First-principles data

At the PBEsol level, the vacancy-B pair (V_C–B_C) in 4H-carborundum (most stable configuration on the diffusion path) (remark: a rival form or path lies close; not checked against measurements) shows a lowest principal value of the defect elastic dipole, q = +1, Fermi energy at the valence-band maximum (expansion positive) of 3.7 eV, a P2 (principal elastic dipole components ordered P1 ≤ P2 ≤ P3, positive = expansive), q = +1, EF = E_VBM of 4.4 eV and a P_max(q = +1, EF = E_VBM), largest eigenvalue of the elastic dipole tensor (positive = expansion) of 8.0 eV.

According to rev-vdW-DF2 on r2SCAN+rVV10 geometries, the reaction Si-O + HF → Si-F + H-O of one molecule with one Si-O bond in OSG (SiCOH) with two methyl groups per three Si atoms (modeled as Si27C18O45H54) (for one representative 1.63 Å Si–O bond, attacked Si coordinated by 3 O and 1 C, leaving O by 2 Si, Si–O–Si angle 145°) (remark: barely checked against measurements; the glass is a bond-switching model; probably about 0.2 eV too low, to judge by coupled cluster on molecules) has a reaction barrier measured from the free molecule and the empty glass of 0.90 eV and a transition-state energy above the molecule's lowest state beside the bond of 1.24 eV.

At the r2SCAN+rVV10 level, a wurtzite Al0.67Sc0.33N(0001) thin-film capacitor with its top and bottom Al(111) electrodes shorted together (8 cation planes thick, ordered alloy with zigzag chains of the rarer cation, fcc Al strained to fit the film, abrupt single-domain model, with 1 N removed and 1 O added for each outermost cation at its top interface, polarized toward the top interface, at the interface that the polarization points toward) (remark: not checked against measurements; an electrode reconstructed) shows an interfacial density of contacts between film Al and electrode Al atoms of 14.5 per nm², a shortest contact length between film Al and electrode Al atoms of 2.52 Å, a mean contact length d_mean between the film's aluminum and the electrode's aluminum of 2.73 Å, an area-normalised count of contacts from film scandium to electrode aluminum of 10.9 per nm², a smallest interatomic separation between film-side Sc and electrode-side Al of 2.83 Å and a mean interfacial bond length between film Sc and electrode Al of 2.85 Å.

At the r2SCAN+rVV10 level, wurtzite AlN doped with 50% Lu on the cation sites (zero pressure, one Al24Lu24N48 SQS) shows an average volume per cation of 26.06 Å^3, a lattice constant ratio (c/a) of 1.477 and a mean wurtzite internal parameter u of 0.4058.

According to transition-state theory on rev-vdW-DF2//r2SCAN+rVV10, the reaction HfCl4 → HfCl3* + Cl* at a full inhibitor layer of 1,3-diisopropylimidazol-2-ylidene (bound by IiPr → C9H15N2* + ½ H2; 1.3 per nm²) on W (110), bare (surface cell area 1.48 nm², p = 10 Pa) (remark: not checked against measurements; with estimated vibrations) has an activation energy for reaction out of the adsorbed state from the Arrhenius equation at 250 °C of 0.07 eV, a log10 k_fwd (k_fwd in s⁻¹, adsorbed reactant) at 250 °C of 12.5, a log10 kr (reverse reaction, kr in s⁻¹) at 250 °C of 10.5 and a log10(r_fwd / s⁻¹) per site at 250 °C, reverse reaction neglected of 4.1.

At the scalar-relativistic PBE0 level, the tungsten–thallium neutral-atom pair in isolation (lowest electronic state found, relative to the separated-atom limit) (remark: not checked against measurements) shows a pair potential V(r) at r = 1 Å of 338.8 eV and a pair potential V(r) at r = 1.1 Å of 215.9 eV.

At the RPBE on r2SCAN geometries level, a struck C lattice atom in carbon (Fd-3m) (one simulation of a primary knock-on atom with 4 bonds to carbon, 0 K cell of 184 atoms, launched with 61.6 eV roughly 3° off [110] and 37° from head-on toward a bonded neighbor, launch line passing 0.1 Å from the carbon atom 2.5 Å ahead) (remark: not checked against measurements) shows a maximum potential energy along the trajectory relative to the perfect crystal of 50.73 eV.

According to HSE06, La on Ga's site in wurtzite GaN (P63mc) (with the pure elements as reservoirs) (remark: a hybrid suits this metal reservoir poorly; not checked against measurements) has a formation energy with the Fermi level at midgap of 0.61 eV, a most stable charge state with the Fermi level at midgap of 0.00 e, a formation energy at the VBM for charge state +1 of 0.55 eV and a formation energy at the VBM for charge state 0 of 0.61 eV.

According to RPBE//rev-vdW-DF2, the decomposition of surface-bound AlH3 to surface-bound AlH2 and hydrogen adatom on Ru(0001) has a forward barrier Ea,fwd, referenced to the adsorbed reactant of 0.09 eV and a transition-state energy relative to the gas-phase reactant of -3.00 eV.

At the r2SCAN on r2SCAN+rVV10 geometries level, (Sc_Al, O_N) defect pair at the 180° domain wall parallel to (10-10) in hexagonal wurtzite AlN (IDB* zigzag wall, q = +1, defect sites (0.333, 0.667, 0) and (-0.333, 0.333, 0) in the paraelectric reference cell, 93 Å² of wall per defect, wall kept planar as it moves) (remark: not checked against measurements) shows a domain-wall motion barrier without the defect, for the same wall area of 3.110 eV.

At the r²SCAN level, a Zn atom (neighbours O at 1.89, 1.89 and 1.91 Å; H at 1.86 Å; nearest metal Zn at 3.04 Å; 1.86 Å from the defect) at an O vacancy holding two H (charge +1; as H2; the missing O was bonded to 2 In, 1 Ga and 1 Zn; nearest metals Zn at 2.3 Å, In at 2.3 Å, In at 2.5 Å, Ga at 2.5 Å and In at 3.3 Å) in a-In–Ga–Zn–O with cation ratio In:Ga:Zn = 1:2:1 (remark: a learned potential made the glass; this form is never the stable one in HSE06) shows an integrated s spin density within the atom's PAW sphere of 0.014 electrons, a p component of the local spin magnetization in the PAW sphere of 0.030 electrons and a nd↑ − nd↓ in the atom's PAW sphere of 0.013 electrons.

At the r2SCAN+rVV10 level, wurtzite AlN doped with 20.8% Sc on the cation sites (zero pressure, one Al38Sc10N48 SQS) shows an average volume per cation of 22.16 Å^3, a lattice constant ratio (c/a) of 1.565 and a mean wurtzite internal parameter u of 0.3884.